Simulation summary

## α-quartz silica, iron interstitial defect, total magnetic moment 3 μB for q = +1 and 4 μB for q = 0, metastable configuration at q = +1
HISS results
remark: such values missed their lab check
Franck–Condon shift dFC in charge state +1, from the geometry of charge state 0: 4.01 eV

## zincblende gallium arsenide (F-43m), ruthenium interstitial defect, charge +2, atom: As with 4 Ga at 2.49 to 2.50 Å and 1 Ru at 2.80 Å, 2.8 Å from the defect
r2SCAN results
QTAIM atomic charge of As in the ground state: -0.66 e
defect-induced change in the Bader charge on arsenic: 0.01 e

## SiHF* → SiF* + H* on Mo(111)
harmonic transition-state theory on optB88-vdW//rev-vdW-DF2 results
remark: the same calculation in rev-vdW-DF2 missed its lab check on barriers
base-10 logarithm of the forward reaction rate constant in s⁻¹ at 200 °C: 11.7
base-10 logarithm of the forward reaction rate constant in s⁻¹ at 300 °C: 12.0
base-10 logarithm of the forward reaction rate constant in s⁻¹ at 400 °C: 12.2
log10 of the site-normalized backward rate constant in s⁻¹ at unit coverages, 300 °C: 8.3

## 4-atom Cu cluster on the bare InP(110) surface, most favorable adsorption geometry found, cluster unreacted with the surface
HSE06+D3(BJ)//r2SCAN+rVV10 results
remark: the same calculation in r2SCAN+rVV10 missed its lab check; an atom lies within the surface; rests on an intact structure that is metastable against reacting with the surface
Eb/n relative to isolated gas-phase atoms (positive = bound): 2.91 eV
energy cost of dividing into two surface-bound clusters with 2 and 2 atoms: 0.27 eV

## Cu–Kr pair (neutral atoms, isolated), zero of energy at infinitely separated atoms, lowest electronic state obtained
scalar-relativistic CCSD(T) results
remark: not checked against measurements
interatomic potential at 2.4 Å: 0.294 eV
interatomic potential at 2.6 Å: 0.165 eV

## amorphous InGaZnO4 of low density (5.24 g/cm³), O atom (bonded to 1 In, 1 Ga and 1 Zn at 1.86 to 2.11 Å), defect-free, quenched sample 1
HSE06 on r2SCAN geometries results
remark: such values missed their lab check; a learned potential made the glass
¹⁷O QCC (C_Q): 5.00 MHz

## silicon-I, substitutional boron impurity adjacent to a nickel interstitial defect, M_tot = 1 μ_B at q = 0, M_tot = 0 μ_B at q = -1
HSE06 results
remark: such energies were too low in their lab check
vertical emission energy for radiative electron capture at charge state 0: 0.46 eV
vertical absorption energy for exciting an electron from the defect at charge -1 to the conduction band: 0.75 eV
vertical photoluminescence energy for hole capture at charge -1: 0.39 eV
vertical optical ionization energy, hole to the valence band, initial charge state 0: 0.68 eV

## NiCl2(10-14), reaction Ni(tfac)* + Cl* + Htfac(g) → Ni(tfac)2* + HCl(g) (tfac = trifluoroacetylacetonate) at a top Ni atom (originally bonded to 5 Cl), surface area of 1.44 nm² per cell
HSE06-D3(BJ)//r2SCAN+rVV10 results
remark: not checked against measurements
energy change on ligand uptake: 0.37 eV

## CHCHCCH* → CHCCH* + CH* on the Si-terminated (10-11) surface of hexagonal MoSi2
r2SCAN+rVV10//rev-vdW-DF2 results
remark: the same calculation in rev-vdW-DF2 missed its lab check
transition-state energy relative to the adsorbed reactant: 1.62 eV

## Re/1H-MoS2 free-standing monolayer with two adjacent top-face S monovacancies (one Re atom)
r2SCAN+rVV10 results
remark: this method missed its lab check; a lower state that displaces an atom of the sheet isn't counted
formation energy at the most stable site, referenced to bulk Re: 2.93 eV
ΔE_min (ref. adatom on pristine sheet): -3.34 eV

## beta-Si3N4 (P63/m), Pd on Si's site, net spin 1 μB at charge +1 and 2 μB at charge 0
r2SCAN results
remark: the spin is unsure; such values missed their lab check
effective phonon frequency ħΩ for charge state +1 in the +1/0 configuration coordinate diagram: 27 meV
Franck–Condon shift dFC in charge state 0, from the geometry of charge state +1: 0.55 eV
HR factor, q = 0, starting at the q = +1 geometry: 13
effective phonon frequency ħΩ for charge state 0 in the +1/0 configuration coordinate diagram: 31 meV
emission FWHM at 0 K for electron capture in charge state +1: 0.43 eV

## amorphous HfO2 surface with an OH density of 6.7 nm⁻², reaction O-H* + SiMe3(NEt2) → O-SiMe3* + HNEt2 (SiMe3(NEt2) = (diethylamino)trimethylsilane), supercell area 1.19 nm², p_gas = 10 Pa
transition-state theory on ωB97M-V//r2SCAN+rVV10 results
remark: r2SCAN+rVV10 missed its lab check on sticking probabilities; one patch of a glass that a learned potential made; the saddle covers only part of the step
log10(net TOF / s⁻¹) at 150 °C, without competing reactions: -1.8
log10(net TOF / s⁻¹) at 250 °C, without competing reactions: -2.2
log10(net TOF / s⁻¹) at 350 °C, without competing reactions: -2.5
log10(net TOF / s⁻¹) at 450 °C, without competing reactions: -2.7

## cubic yttrium oxide, boron on the oxygen site
G₀W₀@r2SCAN + r2SCAN relaxation energies results
remark: an unsure finite-size correction; a charge may not be stable; the host's gap may be too narrow; not converged with the cell's size; not checked against measurements
transition level ε(5+/4+) measured from the VBM: 2.77 eV

## the gas-phase dissociative ionization e⁻ + Ta(SiCl3)Cl4 → Ta(SiCl3)Cl3 + Cl⁺ + 2 e⁻
PBE0-D3(BJ)//ωB97X-D3(BJ) results
remark: not checked against measurements
thermodynamic threshold energy at 0 K: 16.74 eV

## anatase titanium dioxide (I41/amd), nitrogen on the oxygen site adjacent to a hydrogen interstitial defect, charge 0, Cs symmetry, atom: the defect's H, with 1 N as neighbours
r2SCAN results
largest wavenumber from the one-atom partial Hessian (rest of the lattice frozen): 3261 1/cm
single-atom vibrational frequency along the axis of intermediate stiffness with all other atoms frozen: 891 1/cm
single-atom vibrational frequency in the softest direction with all other atoms frozen: 670 1/cm

## the aqueous cleavage of the Si-Si bond of Si(OH)2-Si on an edge of a ten-atom cage cut from silicon and capped with H, as on a (100) face (a cluster model of silicon) by F⁻, 3 further explicit waters, etchant at 1 mol/L, associative path
ωB97M-V/C-PCM//B3LYP-D4 results
remark: this method missed its lab check; the change with temperature is unreliable
per-bond log10 TST rate (rate in s⁻¹) for 1 M etchant at T = 80 °C: 6.3

## clean Ru(0001), reaction Hf(NMe2)4 → C8H23HfN4* + H* (by C-H scission; Hf(NMe2)4 = tetrakis(dimethylamido)hafnium) at a full inhibitor layer of trichloro(propyl)silane (bound by Si(nPr)Cl3 → SiC3H7Cl* + 2 Cl*; 1.3 per nm²), A = 1.57 nm² per cell
r2SCAN+rVV10 results
TS bond length of the reacting C–H pair: 1.50 angstrom
TS bond length of the reacting H–Ru pair: 1.72 angstrom
TS bond length of the reacting C–Ru pair: 2.29 angstrom

## gaseous Hf(SH)2, name: bis(sulfanyl)hafnium
r2SCAN-D4//ωB97X-D3(BJ) results
E(triplet) − E(singlet): 0.17 eV

## W2N (I41/amd), Ti migration by the interstitial mechanism
RPBE on r2SCAN geometries results
remark: not checked against measurements; the host's order may not be its lowest; a lower, disordered structure isn't counted
migration energy along [100]: 1.43 eV
activation energy for migration in three dimensions: 1.71 eV
transition-state solution energy of Ti, highest saddle, vs. elemental bulk Ti: 6.29 eV

## ZnO(10-10) (wurtzite, P6_3mc, bare surface), reaction ZnCl2* + CH3CN(g) → ZnCl2(CH3CN)* at a top Zn atom (originally bonded to 3 O), surface area of 1.34 nm² per cell
HSE06-D3(BJ)//r2SCAN+rVV10 results
remark: not checked against measurements; a state may be metastable
energy change on ligand uptake: -0.82 eV

## model native oxide of Cu: Cu2O(100), bridging OH coverage 5.6 per nm², reaction O-H* + MoCp2H2 → O-MoH(C5H5)2* + H2 (MoCp2H2 = bis(cyclopentadienyl)dihydridomolybdenum), A = 1.43 nm² per cell
rev-vdW-DF2//r2SCAN+rVV10 results
remark: r2SCAN+rVV10 missed its lab check on barriers; a higher saddle may lie on the way; an unconfirmed saddle
reaction barrier from the adsorbed state: 2.12 eV
ΔE‡ relative to the separated reactants: 1.26 eV

## otherwise H-terminated 4H-SiC(0001) with bilayer steps, reaction PH2* → PH* + H* (decomposition of an adsorbed fragment; the group's H moves to a surface C atom that is two bonds from its site) at two neighbouring atoms of a step's edge (C-PH2 and bare C), A = 2.62 nm² per surface cell
r2SCAN+rVV10 results
transition-state interatomic distance of the H–C bond made in the reaction: 1.62 angstrom
TS bond length of the P–H bond that is cleaved: 1.66 angstrom
lower bound on the imaginary vibrational wavenumber of the transition state: 1460 1/cm

## interstitial B at the Σ5 (310)[001] symmetric tilt grain boundary in fluorite CoSi2, 1.12 solute atoms/nm²
PBEsol + Landauer transport results
remark: the same calculation in r2SCAN missed its lab check on pure metals' clean boundaries; a lower structure may exist; may not be converged
impurity-induced excess boundary resistance (resistance × area): 0.38 fΩ m²
specific resistance: 2.61 fΩ m²
average electron reflection coefficient: 67.8 %
Landauer conductance per unit cross-sectional area: 0.2602 ×10¹⁵ S/m²

## Lu5Ni2In4 (Pbam), r2SCAN-relaxed structure, c < a < b
r2SCAN + Boltzmann transport with a constant mean free path results
remark: this method missed its lab check; so anisotropic that a polycrystal's value can lie far from the mean
ordinary Hall coefficient R0 at 295 K in a weak field parallel to a (negative for electron-like carriers): -2.44 ×10⁻¹⁰ m³/C
ordinary Hall effect (OHE) coefficient in a weak b-axis magnetic field at 295 K (negative for electrons): 0.758 ×10⁻¹⁰ m³/C
initial slope dρ_H/dB of the ordinary Hall resistivity at 295 K for B ∥ c (negative if electron-like): -8.48 ×10⁻¹⁰ m³/C
direction-averaged ordinary low-field Hall coefficient RH at 295 K (negative for electrons): -3.39 ×10⁻¹⁰ m³/C